Simulation summary

Formula	Space group	Functional	Remark	K_0 [GPa]
AlPd₂La	Pmmn, orthorhombic	PET-OMat-S (machine-learned potential)	-	76
Cu2In4SbAsTe4	C222	PET-MAD-S 1.6 (machine-learned potential)	-	48
ordered ZnTe₀.₅Se₀.₅	Cm, monoclinic	r²SCAN	-	24
Cu₄CoCdO₆	Pmm2, orthorhombic	SevenNet-l3i5 (machine-learned potential)	not the ground state	69
SnAuPd₂Ag₂	P1, triclinic	GGA-PBEsol	-	148
Y₃LaP₄	Pm3̄m, cubic	r²SCAN	-	85
AgPtTa₆	Pm3̄, cubic	GGA-PBEsol	-	222
Ti2ZrN3	I4/mmm	GGA-PBEsol	-	275
Ni₃ZnY₂	R3̄m, rhombohedral	GGA-PBEsol	-	117
Pt₂YMg	Fm3̄m, cubic	HISS	-	115
PdRh₂Si₂	P4/mbm, tetragonal	SevenNet-0 (machine-learned potential)	-	207
Al₄Cu₂Rh	I4/mmm, tetragonal	GGA-PBEsol	-	137